Calculated properties

formula, system, theory, remark, result
interstitial H2O (molecular or as 2 OH) in a-In-Ga-Zn-O with In:Ga:Zn = 2:1:3, "at a site beside a void where it rests at charge 0 as two hydroxyls, with O bonded to Zn at 2.01 Å, In at 2.18 Å, In at 2.30 Å, and O bonded to Zn at 1.92 Å, In at 2.13 Å, Fermi level at the conduction band minimum, against water vapour", HSE, "a learned potential made the glass; not checked against measurements, and a related check on crystals missed; without dispersion; one site in one model", formation energy at charge 0 -0.82 eV
"CH2C(O)CHC(CH2)O* on CO-precovered Ru(0001), 3.9 CO nm⁻²", in-plane cell area 1.02 nm², rev-vdW-DF2, this method missed its lab check on clean surfaces, "formation energy referenced to gas-phase CH4, H2O and H2 3.76 eV; coverage-induced change in adsorption energy from the clean surface (positive if weaker) 0.12 eV"
Ni(tmeda)(C2H4)Cl adsorbed on Ni(111), tmeda: tetramethylethylenediamine, RPBE//rev-vdW-DF2, "the same calculation in rev-vdW-DF2 missed its lab check; some starts fell apart, so it may be short-lived", "energy of formation from Ni(s), CH4(g), NH3(g), HCl(g) and H2(g) 9.47 eV"
substitutional Cl at the O site in a-InGaZnO with In:Ga:Zn = 1:3:6, "on O site, pre-defect bond distances 1.83 Å to Ga and 1.94/1.94/2.40 Å to Zn, E_C − E_F = 0, w.r.t. ½Cl2 and ½O2", HSE, a learned potential made the glass; not checked against measurements; one site in one model, formation energy at charge +1 2.40 eV
an O vacancy near the interface of amorphous HfO2 on amorphous InGaZn4O7, "5.4 Å into the amorphous HfO2 from interface 1, at a site bonded to 3 Hf, Fermi level at the VBM of amorphous InGaZn4O7, against O2 molecules", HSE, one site in one model; the defect moves or rebonds away from this site; not converged with the cell's size; a lower structure may be missing; not checked against measurements, formation energy of the defect with charge q = +2 -2.34 eV
CHCHCHCO on the (211) surface of rhodium, -, optB88-vdW//rev-vdW-DF2, the same calculation in rev-vdW-DF2 missed its lab check, "formation energy referenced to gas-phase CH4, H2O and H2 3.75 eV"
CH2CHCH adsorbed on the Co/Si termination of CoSi2(110), -, optB88-vdW//rev-vdW-DF2, the same calculation in rev-vdW-DF2 missed its lab check, "formation energy (reference species: CH4(g), H2(g)) 2.23 eV"
O interstitial in amorphous In-Ga-Zn-O (In:Ga:Zn = 3:1:1), "site geometry at q = 0: peroxide, O(1)–Ga 2.08 Å, O(1)–In 2.11 Å, O(2)–In 2.18, 2.24, 2.43 Å, E_F = E_C, ½O2 reference", HISS, "a learned potential made the glass; not checked against measurements, and a related check on crystals missed; one site in one model", formation energy at charge 0 1.12 eV; formation energy at charge -2 -1.79 eV
interstitial H2O (molecular or as 2 OH) in a-In-Ga-Zn-O with In:Ga:Zn = 10:1:1, "at a site beside a void where it rests at charge 0 as two hydroxyls, with O bonded to In at 2.12 Å, In at 2.29 Å, In at 2.30 Å, and O bonded to In at 2.09 Å, In at 2.14 Å, Fermi level at the conduction band minimum, against water vapour", r²SCAN, "a learned potential made the glass; not checked against measurements, and a related check on crystals missed; without dispersion; one site in one model", formation energy at charge 0 -1.32 eV
CH3NC(CH3)NCH on Ru/Si-terminated RuSi(110) (CsCl prototype), -, r2SCAN+rVV10//rev-vdW-DF2, the same calculation in rev-vdW-DF2 missed its lab check, "formation energy referenced to gas-phase CH4, NH3 and H2 5.12 eV"
adsorbed cyclo-CCCCHCHCH on the (111) surface of iridium, -, RPBE//rev-vdW-DF2, the same calculation in rev-vdW-DF2 missed its lab check, "formation energy (reference species: CH4(g), H2(g)) 8.78 eV"
Cl dopant at the O site of amorphous Ga-Zn-O with cation ratio Ga:Zn = 5:1, "site: O, original coordination: 3 Ga (1.84, 1.92, 1.96 Å), Fermi level: CBM, reference states: ½Cl2 and ½O2", r²SCAN, a learned potential made the glass; not checked against measurements; one site in one model, formation energy at charge +1 2.71 eV; formation energy at charge -1 3.92 eV
a-Ga2O3 with interstitial O, "peroxide configuration when the defect charge is 0, one O coordinated to Ga at 1.92 and 2.08 Å, the other to Ga at 1.89 and 2.10 Å, Fermi energy at the conduction band edge, relative to ½O2", HSE, "a learned potential made the glass; not checked against measurements, and a related check on crystals missed; one site in one model; includes a lasting rearrangement of the glass", formation energy at charge -2 -2.00 eV
Mo(cyclo[CCHCHCHCHCH])(C6H6) adsorbed on Si-terminated Mo3Si(110), -, RPBE//rev-vdW-DF2, the same calculation in rev-vdW-DF2 missed its lab check, "energy of formation from Mo(s), CH4(g) and H2(g) 15.17 eV"
"SiClN(CH3)2* on the Si-terminated RhSi(011) surface (MnP structure type, axes b < a < c)", -, rev-vdW-DF2, this method missed its lab check, "formation energy with gas-phase CH4, NH3, SiH4, HCl and H2 molecules as reference -1.41 eV"
N on O's site in amorphous InGaZnO4 (cooled at 3 K/ps), "at an O site originally bonded to Zn at 1.99 Å, In at 2.03 Å, In at 2.05 Å, Fermi level at the conduction band minimum, against ½N2 and ½O2", HISS, "a learned potential made the glass; not checked against measurements, and a related check on crystals missed; a single hole may be bound too weakly; one site in one model", formation energy at charge 0 4.73 eV
Ru(dmbd) adsorbed on Al-terminated RuAl(100), "dmbd: 2,3-dimethylbutadiene", rev-vdW-DF2, this method missed its lab check, "energy of formation from Ru(s), CH4(g) and H2(g) 4.63 eV"
SiClF adsorbed on the Si-terminated C54-TiSi2(111) surface precovered with 17.6 Si atoms/nm², in-plane cell area 1.36 nm², rev-vdW-DF2, this method missed its lab check on clean surfaces; the surface itself rearranges; the layer rearranges into a lower form than its reference; the layer has a lower arrangement that the search missed; the search may have missed a lower arrangement of the layer, "E_form using HF, SiH4, HCl and H2 gases as references -3.37 eV; coverage-induced change in adsorption energy from the clean surface (positive if weaker) -0.92 eV"
F dopant at the O site of amorphous Ga-Zn-O with cation ratio Ga:Zn = 1:2, "in place of an O atom that was bonded to Ga at 1.86 and 1.87 Å and Zn at 2.00 Å, Fermi level at the bottom of the conduction band, with 1/2 F2 and 1/2 O2 as references", r²SCAN, a learned potential made the glass; not checked against measurements; one site in one model; in a larger cell the conduction band may take its electrons; includes a lasting rearrangement of the glass, formation energy at charge -1 0.72 eV
CH3CHC adsorbed on the Si-terminated TiSi(210) surface (b < c < a), -, RPBE//rev-vdW-DF2, the same calculation in rev-vdW-DF2 missed its lab check, "formation energy (reference species: CH4(g), H2(g)) 3.66 eV"
interstitial F in amorphous In-Zn oxide (In:Zn = 1:2), "at a site where it rests at charge -1 as a fluoride ion, with F bonded to Zn at 2.08 Å, Zn at 2.26 Å, Zn at 2.29 Å, Zn at 2.31 Å, Fermi level at the conduction band minimum, against ½F2", r²SCAN, a learned potential made the glass; not checked against measurements; one site in one model, formation energy at charge -1 -2.74 eV
F dopant at the O site of amorphous In-Ga-O with cation ratio In:Ga = 1:5, "in place of an O atom that was bonded to Ga at 1.87 and 1.94 Å and In at 2.16 Å, Fermi level at the bottom of the conduction band, with 1/2 F2 and 1/2 O2 as references", r²SCAN, a learned potential made the glass; not checked against measurements; one site in one model, formation energy at charge +1 -0.24 eV; formation energy at charge -1 -0.06 eV
interstitial H near the interface of amorphous Hf0.5Zr0.5O2 on amorphous SiO2, "0.1 Å into the amorphous Hf0.5Zr0.5O2 from interface 1, bonded to 1 O at charge +1, bonded to 1 Hf at charge -1, Fermi level at the VBM of amorphous Hf0.5Zr0.5O2, against H2 molecules", r²SCAN, one site in one model; not checked against measurements, formation energy of the defect with charge q = 0 2.28 eV
ZnBr on the (110) surface of tungsten, -, RPBE//rev-vdW-DF2, "the same calculation in rev-vdW-DF2 missed its lab check; some starts fell apart, so it may be short-lived", "energy of formation from Zn(s), HBr(g) and H2(g) -1.69 eV"
an N vacancy near the interface of Si3N4 on the polar faces of Al0.25Ga0.75N, "2.3 Å into the amorphous Si3N4 from interface 2, the N face, (000-1), of Al0.25Ga0.75N against Si3N4, at a site bonded to 3 Si, Fermi level at the VBM of Al0.25Ga0.75N, against N2 molecules", HSE, one site in one model; the defect moves or rebonds away from this site; not converged with the cell's size; not checked against measurements, formation energy of the defect with charge q = -1 5.46 eV; formation energy of the defect with charge q = -2 10.96 eV; formation energy of the defect with charge q = -3 15.02 eV
interstitial H near the interface of Si3N4 on Si(001), "8.5 Å into the Si from interface 1, bonded to 2 Si at charge +1, bonded to 1 Si at charge -1, Fermi level at the VBM of Si, against H2 molecules", r²SCAN, one site in one model; not checked against measurements, formation energy of the defect with charge q = +1 0.96 eV; formation energy of the defect with charge q = 0 1.60 eV; formation energy of the defect with charge q = -1 2.19 eV
adsorbed SiHCl2 on Si-terminated NbSi2(10-12), -, rev-vdW-DF2, this method missed its lab check, "formation energy referenced to gas-phase HCl, SiH4 and H2 -2.49 eV"
CCHCHC adsorbed on the N/Ti termination of TiN(100), -, optB88-vdW//rev-vdW-DF2, the same calculation in rev-vdW-DF2 missed its lab check, "formation energy (reference species: CH4(g), H2(g)) 6.93 eV"
N dopant at the O site of amorphous Ga-Zn-O with cation ratio Ga:Zn = 1:1, "in place of an O atom that was bonded to Ga at 1.83 and 1.88 Å and Zn at 1.99 Å, Fermi level at the bottom of the conduction band, with 1/2 N2 and 1/2 O2 as references", HSE, "a learned potential made the glass; not checked against measurements, and a related check on crystals missed; a single hole may be bound too weakly; one site in one model", formation energy at charge 0 4.33 eV
(O2)_i in amorphous In–Ga–Zn–O (In:Ga:Zn = 1:3:2), "site: beside a void, form at q = 0: triplet O2, metal bonds: none on either O, E_C − E_F = 0 eV, reference: O2(g)", DD-PBE0, "a learned potential made the glass; not checked against measurements, and a related check on crystals missed; without dispersion; one site in one model", formation energy at charge 0 1.16 eV; formation energy at charge -1 -0.39 eV; formation energy at charge -2 -1.77 eV
SiH3 adsorbed on Si-terminated PtSi(011) (axes b < a < c), -, optB88-vdW//rev-vdW-DF2, the same calculation in rev-vdW-DF2 missed its lab check, "formation energy (reference species: SiH4(g), H2(g)) -0.91 eV"
interstitial oxygen in amorphous indium zinc oxide (In:Zn = 5:1), "peroxide configuration when the defect charge is 0, one O coordinated to In at 2.11 and 2.17 Å, the other to In at 2.12 and 2.16 Å, Fermi energy at the conduction band edge, relative to ½O2", r²SCAN, "a learned potential made the glass; not checked against measurements, and a related check on crystals missed; one site in one model; includes a lasting rearrangement of the glass", formation energy at charge -2 -0.04 eV